First-principles data

Calculations on the band of the antisymmetric C-H stretch of CH3 bonded to N (the higher in wavenumber of 2 such; 2 modes per cell) at the reacting site after the step SiMe3(NMe2) → SiMe3* + NMe2* on pristine Si(100) in the p(2×2) asymmetric-dimer structure (slab model with a cell area of 1.2 nm²) with rev-vdW-DF2 (remark: not checked against measurements; the product may have lower forms) yield an IR intensity per cell with the field normal to the surface of 8.8 km/mol.
Calculations on the band of the N-H stretch of hydrogen-bonded NH bonded to two Si (one mode per cell) at the reacting site after the step N-H* + SiMe3Cl → N-SiMe3* + HCl on β-Si3N4(0001) with NH2 and NH coverages of 6.0 and 6.0 nm⁻² (slab model with a cell area of 1.5 nm²) with GGA-PBEsol (remark: not checked against measurements; the product may have lower forms; rough, from few k-points) yield an IIR per cell (in-plane, x + y) of 1200 km/mol.
With rev-vdW-DF2, we obtain for the band of the O-H stretch of hydrogen-bonded OH bonded to Si (the 2nd highest in wavenumber of 3 such; one mode per cell) at the reacting site before the step O-H* + SiMe3Cl → O-SiMe3* + HCl on amorphous SiO2 with a surface OH density of 4.1 nm⁻² (slab model with a cell area of 1.5 nm²) (remark: not checked against measurements; one small patch, and a learned potential made the glass) an IR intensity per cell with the field normal to the surface of 0.0 km/mol.
With GGA-PBEsol, we obtain for the band of the bend of OH bonded to two Hf (the lower in wavenumber of 2 such; one mode per cell) at the reacting site before the step OH* + aniline → NHPh* + H2O on hydroxylated m-HfO2(-111) with 2.3 terminal and 2.3 bridging OH groups per nm² (slab model with a cell area of 1.3 nm²) (remark: not checked against measurements) an IR intensity per cell with the field normal to the surface of 25 km/mol.
With GGA-PBEsol, we obtain for the band of the antisymmetric deformation of CH3 bonded to Si (mixed with the antisymmetric deformation of CH3 bonded to N; 6 modes per cell) at the reacting site after the step SiMe3(NMe2) → SiMe3* + NMe2* on Al2O3(0001) (α phase, bare surface) (slab model with a cell area of 1.4 nm²) (remark: not checked against measurements; the product may have lower forms; rough, from few k-points) an IIR per cell (in-plane, x + y) of 19 km/mol.